| Compound | Symmetry | Case | Theory | Remark | Result |
|---|---|---|---|---|---|
| Ti2Pt2GeSi | R3m, no. 160 | uniaxially strained by -1.5% along [0001] | HSE06 | - | theoretical minimum vertical band gap 2.025 eV |
| Hg2Zn4SeTe5 | P3m1, no. 156 | - | PBEsol | - | Voigt–Reuss–Hill shear modulus 19.28 GPa; aggregate Young's modulus Y (VRH) 50.99 GPa; single-crystal elastic constant C11 73.60 GPa; single-crystal elastic constant C12 37.28 GPa; single-crystal elastic constant C13 29.29 GPa; single-crystal elastic constant C33 93.53 GPa |
| NaNbTe2 | P-6m2, no. 187 | - | r2SCAN | - | average κL at room temperature 3.963 W/mK; in-plane (⊥ c) lattice thermal conductivity at room temperature 5.114 W/mK; c-axis component of the lattice thermal conductivity tensor at room temperature 1.661 W/mK; average lattice thermal conductivity of the isotopically pure crystal at room temperature 4.023 W/mK |
| Cd4Hg2S3TeSe2 | Cm, no. 8 | biaxial ε∥ = -3.6%, (001) plane | HSE06 | - | theoretical electronic band gap 0.55 eV |
| LaAg2Al2 | I4/mmm, no. 139 | uniaxially strained by +1% along [110] | HSE06 | - | atomic volume 21.7 A^3/atom |
| Sr2Zr3O8 | C2/m, no. 12 | - | EV93 | - | electron band mass 1.35 mₑ |
| PdInSb | Fmmm, no. 69 | - | PBEsol | - | formation energy from the elements -0.33 eV per atom |
| Zr3S4Te2 | P3m1, no. 156 | - | HSE12s | - | theoretical electronic band gap 0.00 eV |
| SnMoTe4 | P-6m2, no. 187 | in the TiMoTe4 lattice | r2SCAN | - | D(E) averaged from about 0.2 eV below to about 0.2 eV above EF 0.344 states/eV per atom |
| MnPd2Pt | P4/mmm, no. 123 | - | HISS | - | atomic volume 15.1 A^3/atom |
| CsEuS2 | P63/mmc, no. 194 | - | HISS | - | atomic volume 29.9 A^3/atom |
| Mg3ZnO2S2 | C2, no. 5 | - | PBEsol | - | atomic volume 16.0 A^3/atom |
| Li2CaSiSe4 | I-4, no. 82 | - | PBEsol | doubtful | hole eff. mass (directional harmonic avg.) 1.959 mₑ |
| YPt2Zn | I4/mmm | - | BEEF-vdW | - | formation energy from the elements -0.87 eV per atom |
| Ga2AlNP2 | I-4m2, no. 119 | uniaxially strained by +1.5% along [001] | r2SCAN+rVV10 | - | strain energy per atom 1.395 meV atom⁻¹; stress along the uniaxial loading direction (positive for tension) 1.813 GPa |
| V5Pd | Cmmm, no. 65 | uniaxially strained by -2.25% along [001] | PBEsol | - | D(E) averaged from about 0.2 eV below to about 0.2 eV above EF 0.866 states/eV per atom; strain energy per atom 4.351 meV atom⁻¹; stress along the uniaxial loading direction (positive for tension) -5.125 GPa |